First-principles data

Within transition-state theory on rev-vdW-DF2//r2SCAN+rVV10, the etch step (*Si)3Si• + PF5(g) → (*Si)3SiF + PF4(g) (the dangling bond taking F from PF5) on hydrogen-terminated silicon (111) with one Si-H bond per top-layer atom (1.15 nm² supercell) (remark: r2SCAN+rVV10 missed its lab check on barriers; semilocal DFT tends to lower or remove radicals' barriers) is found to have a log10(r/s⁻¹) for barrier crossing per vacant site from the gas at 1 Torr and 25 °C of -3.5, a log10(r/s⁻¹) for barrier crossing per vacant site from the gas at 1 Torr and 250 °C of -0.8, a log10(r/s⁻¹) for barrier crossing per vacant site from the gas at 1 Torr and 600 °C of 0.8, a decadic logarithm of the barrier-crossing rate constant in s⁻¹ from the adsorbed state at 25 °C of 4.2 and a decadic logarithm of the barrier-crossing rate constant in s⁻¹ from the adsorbed state at 250 °C of 7.9.
The reaction O-H* + SiMeCl3 → O-SiMeCl2* + HCl (first ligand exchange) on (101)-oriented alpha-cristobalite SiO2 with a silanol number of 4.9 OH/nm2 (all single silanols) (1.63 nm² surface cell) was studied in transition-state theory on HSE06-D3(BJ)//r2SCAN+rVV10 (remark: r2SCAN+rVV10 missed its lab check on barriers), where its log10(r/s⁻¹) per free site from the gas at 1 Torr and 100 °C equals -4.6, its log10(r/s⁻¹) per free site from the gas at 1 Torr and 200 °C equals -3.6, its log10(r/s⁻¹) per free site from the gas at 1 Torr and 300 °C equals -2.9, its log10(r/s⁻¹) per free site from the gas at 1 Torr and 400 °C equals -2.4, its decadic logarithm of the unimolecular rate constant (s⁻¹) for reaction of the adsorbed complex at 100 °C equals -0.4 and its decadic logarithm of the unimolecular rate constant (s⁻¹) for reaction of the adsorbed complex at 200 °C equals 2.1.